W6NiGa (space group Pm-3) / HSE06 (remark: doubtful: it includes the strain energy of another functional's geometry) / E_form: 0.15 eV per atom